Computed values

compound, system, method, remark, result
clean W(110), "reaction Hf(NMe2)4 → C8H23HfN4* + H* (by C-H scission; Hf(NMe2)4 = tetrakis(dimethylamido)hafnium) at a full inhibitor layer of (tert-butyl)(dimethylamino)dimethylsilane (bound by SiMe2(tBu)(NMe2) → SiC8H20N* + ½ H2; 2.0 per nm²), 1.48 nm² surface unit cell, gas-phase pressure of 10 Pa", transition-state theory on optB88-vdW//r2SCAN+rVV10, "not checked against measurements; a product has no bond to the surface, and might desorb; the inhibitors move aside, over an unknown barrier; with estimated vibrations", log10 of the reverse rate constant in s⁻¹ (250 °C) 8.0
"distorted cubic TaN(100), bare", "reaction Hf(NMe2)4 → C8H23HfN4* + H* (by C-H scission, on the surface's metal atoms; Hf(NMe2)4 = tetrakis(dimethylamido)hafnium) at a full inhibitor layer of ethanol (bound by EtOH → C2H5O* + ½ H2; 7.8 per nm²), less one molecule per cell,, 1.54 nm² surface unit cell, gas-phase pressure of 10 Pa", transition-state theory on optB88-vdW//r2SCAN+rVV10, "not checked against measurements; a product has no bond to the surface, and might desorb; its electronic state is in doubt; the ideal slab's distortion is peculiar to this cell; with estimated vibrations", log10 of the reverse rate constant in s⁻¹ (250 °C) 2.3
amorphous Si3N4 with 4.3 NH2 and 4.3 NH per nm², "bis(ethylcyclopentadienyl)ruthenium adsorbed on a full inhibitor layer of octylphosphonic acid (bound by OctPO3H2 + NH2* → PC8H18O3* + NH3; 4.3 per nm²), 1.16 nm² cell, gas at 10 Pa", transition-state theory on r2SCAN+rVV10, not checked against measurements; one patch of a glass that a learned potential made; the slab has a lower form; with estimated vibrations, "log10 of the equilibrium fractional coverage by the intact molecule, ignoring reactions (250 °C) -9.3"
"SiO2(101) (α-cristobalite, 4.9 Si-H/nm²)", "reaction Si-H* + RuCp2 → Si-Ru(C5H5)* + CpH (RuCp2 = bis(cyclopentadienyl)ruthenium), lateral cell area: 1.63 nm²", rev-vdW-DF2//r2SCAN+rVV10, r2SCAN+rVV10 missed its lab check on barriers, activation barrier (from the adsorbed state) 2.32 eV; transition-state energy (relative to the separated reactants) 1.90 eV
"TiN (100), bare", "reaction [C2H3O2]* + RuCpEt(CO)2 → [C2H3O2]Ru(C5H5)Et(CO)* + CO (RuCpEt(CO)2 = dicarbonyl(cyclopentadienyl)(ethyl)ruthenium) at a full inhibitor layer of acetic acid (bound by AcOH → C2H3O2* + ½ H2; 5.6 per nm²), less one molecule per cell,, 1.78 nm² surface unit cell, gas-phase pressure of 10 Pa", transition-state theory on rev-vdW-DF2//r2SCAN+rVV10, "not checked against measurements; from a constrained structure, not a true saddle; the final products' energy is unknown; with estimated vibrations", "log10 of the net rate per site in s⁻¹, ignoring competing reactions (150 °C) -33.4; log10 of the net rate per site in s⁻¹, ignoring competing reactions (250 °C) -27.4; log10 of the net rate per site in s⁻¹, ignoring competing reactions (350 °C) -23.3"
"amorphous HfO2 with an OH density of 6.7 per nm², holding the product of O-H* + MoOF4 → O-MoOF3* + HF", "reaction MoOF3* + H2 → MoHOF2* + HF, 1.19 nm² surface unit cell, gas-phase pressure of 10 Pa", transition-state theory on ωB97M-V//r2SCAN+rVV10, not checked against measurements; an unconfirmed saddle; one patch of a glass that a learned potential made; the precursor's own reaction is doubtful; with estimated vibrations, Arrhenius activation energy of the reaction from the adsorbed state (250 °C) 1.23 eV; log10 of the rate constant of the reaction from the adsorbed state in s⁻¹ (250 °C) 0.1; log10 of the reverse rate constant in s⁻¹ (250 °C) 12.3; log10 of the reaction probability per collision (250 °C) -13.0
bare Mo(110), "reaction [O]* + MoO2Cl2 → Cl* + [O]MoO2Cl* at a full inhibitor layer of butanoic acid (bound by nPrCOOH → C4H7O* + O* + ½ H2; 3.9 per nm²), 1.54 nm² cell", optB88-vdW//r2SCAN+rVV10, not checked against measurements; what leaves is a radical, reaction energy (from the separated reactants to the separated products) 3.24 eV
clean Cu(111), "reaction [C2H3O2]* + HfCp(OMe)3 → OMe* + [C2H3O2]Hf(C5H5)(OMe)2* (HfCp(OMe)3 = (cyclopentadienyl)trimethoxohafnium) at a full inhibitor layer of acetic acid (bound by AcOH → C2H3O2* + ½ H2; 6.7 per nm²), 1.48 nm² surface unit cell, gas-phase pressure of 10 Pa", transition-state theory on r2SCAN+rVV10, "not checked against measurements; a higher saddle may lie on the way; a surface atom is drawn up, over an unknown barrier; from a constrained structure, not a true saddle; with estimated vibrations", log10 of the prefactor of the reaction from the adsorbed state in s⁻¹ (250 °C) 10.5; log10 of the rate constant of the reaction from the adsorbed state in s⁻¹ (250 °C) -12.2
bare CoSi2(111) slab with a Si-Co-Si top trilayer, "reaction Hf(NMe2)4 → C8H23HfN4* + H* (by C-H scission; Hf(NMe2)4 = tetrakis(dimethylamido)hafnium) at a full inhibitor layer of butanethiol (bound by BuSH → C4H9S* + H*; 3.6 per nm²), less one molecule per cell,, lateral cell area: 1.10 nm²", r2SCAN+rVV10, -, reacting C-H distance at the transition state 1.58 Å; reacting H-Si distance at the transition state 2.38 Å; reacting C-Si distance at the transition state 2.79 Å
bare Ru(0001), "reaction [C7H7N]H* + Hf(NMe2)4 → [C7H7N]Hf(NMe2)3* + HNMe2 (Hf(NMe2)4 = tetrakis(dimethylamido)hafnium) at a full inhibitor layer of p-toluidine (bound by toluidine → C7H8N* + ½ H2; 1.9 per nm²), 1.57 nm² cell, gas at 10 Pa", transition-state theory on optB88-vdW//r2SCAN+rVV10, not checked against measurements; with estimated vibrations, "log10 of the net rate per site in s⁻¹, ignoring competing reactions (150 °C) -4.7; log10 of the net rate per site in s⁻¹, ignoring competing reactions (250 °C) -5.1; log10 of the net rate per site in s⁻¹, ignoring competing reactions (350 °C) -5.3"
"Si(100)-(2×1), with one OH and one H on each dimer, and every OH on the same side of the row", "reaction Si-H* + RuCp2 → Si-Ru(C5H5)* + CpH (with further changes of bonds; RuCp2 = bis(cyclopentadienyl)ruthenium), 1.18 nm² cell", optB88-vdW//r2SCAN+rVV10, not checked against measurements; other bonds change too, reaction energy (from the separated reactants to the separated products) 0.50 eV
OH-covered wurtzite CoO(0001) (5.7 bridging OH/nm²) as a model for the native oxide on Co, "reaction O-H* + Hf(NMe2)4 → O-Hf(NMe2)3* + HNMe2 (Hf(NMe2)4 = tetrakis(dimethylamido)hafnium) at a full inhibitor layer of 3-hexyne (bound by hexyne + H* → C6H11*; 2.8 per nm²), less one molecule per cell,, lateral cell area: 1.40 nm²", r2SCAN+rVV10, -, reacting H-N distance at the transition state 2.59 Å; reacting Hf-O distance at the transition state 3.16 Å; reacting O-H distance at the transition state 0.96 Å; reacting Hf-N distance at the transition state 2.06 Å